Computed values

InGa2PSb2 (P3m1), neutral P vacancy, 24-atom cell, from the pure elements
functional: DFT (PBE)
remark: doubtful
formation energy E_f: 1.79 eV

ordered Sn0.375Si0.125Ge0.5 (Cm), neutral Sn vacancy (VSn) (site 2 of 3), 32-atom supercell, elemental reference states
functional: WC
remark: doubtful: it includes the strain energy of another functional's geometry
formation energy E_f: 1.73 eV

PtNi2 intermetallic (P-3m1), neutral Ni vacancy (VNi), Pt-rich environment, 27 atoms per supercell
functional: DFT (PBE)
formation energy E_f: 1.33 eV

double perovskite Ba2O6WZn, neutral Zn-on-W antisite defect (ZnW), 40-atom supercell, elemental reference states
functional: DFT (PBEsol)
formation energy E_f: 10.41 eV

Ga2AsSb (P3m1), neutral Ga vacancy (next to 1 As and 3 Sb), 36-atom cell, from the pure elements
functional: WC
remark: doubtful: it includes the strain energy of another functional's geometry
formation energy E_f: 1.85 eV

Au2O4SiZn (P-3m1), neutral Zn vacancy (VZn), 32-atom supercell, elemental reference states
functional: r2SCAN+D4
remark: doubtful: it includes the strain energy of another functional's geometry
formation energy E_f: 5.79 eV

GeN4Si2 (I-42d), neutral Si-on-Ge antisite defect (SiGe), 28-atom supercell, elemental reference states
functional: PET-OMat-S (machine-learned potential)
formation energy E_f: -2.25 eV

CHfNNb (R3m), neutral C vacancy (VC), 28-atom supercell, elemental reference states
functional: DFT (PBE)
remark: doubtful: it includes the strain energy of another functional's geometry
formation energy E_f: 1.69 eV

scandium indium nitride Sc6InN7 (C2/m), neutral N vacancy (VN) (site 2 of 4), 28-atom supercell, elemental reference states
functional: SevenNet-l3i5 (machine-learned potential)
formation energy E_f: 2.34 eV

ordered Mg0.2Zn0.8O (Cm), neutral O vacancy (VO) (site 2 of 5), 30-atom supercell, elemental reference states
functional: MACE-MPA-0 (machine-learned potential)
formation energy E_f: 4.74 eV

manganese selenide MnSe2 (Pa-3), neutral interstitial H (H(i)), Se-rich environment, 24 atoms per supercell
functional: DFT (PBEsol)
remark: not the ground state
formation energy E_f: 0.31 eV

Re3Ir intermetallic (I4/mmm), neutral Ir-on-Re antisite defect (IrRe) (site 1 of 2), Re-rich environment, 32 atoms per supercell
functional: DFT (PBEsol)
formation energy E_f: 0.21 eV

S5SeSn2Ta, neutral Se vacancy (VSe) in a sheet, 36-atom supercell, elemental reference states
functional: r2SCAN meta-GGA
remark: doubtful: it includes the strain energy of another functional's geometry
formation energy E_f: 1.05 eV

GePbSi14 (P-42m), neutral Pb interstitial (Pb(i)), 32-atom supercell, elemental reference states
functional: DFT (PBEsol)
formation energy E_f: 3.38 eV

WMoCuAl5 intermetallic (P4/mmm), neutral Mo-on-Cu antisite defect (MoCu), 32-atom supercell, elemental reference states
functional: r2SCAN+rVV10
remark: doubtful: it includes the strain energy of another functional's geometry
formation energy E_f: 1.56 eV

SnGeO4 (Pmn21), neutral Ge vacancy, 24-atom cell, from the pure elements
functional: MACE-MPA-0+D3(BJ) (machine-learned potential)
formation energy E_f: 10.86 eV